Calculated properties

hcp Co(0001) slab, 17.8 Å thick film
functional: rSCAN
net spin moment: 1.7 Bohr magnetons per atom

CoNiBr4 (space group C2/m), sheet, 1 layer
functional: rev-vdW-DF2
net spin moment: 0.8 Bohr magnetons per atom

PdNi (space group Pmmn), (001) surface, 16.2 Å film
functional: vdW-DF-cx
net spin moment: 0.5 Bohr magnetons per atom

CoPt, (11-20) film, about 8 Å thick ({110} on the underlying cubic axes)
functional: DFT (LDA)
net spin moment: 1.1 Bohr magnetons per atom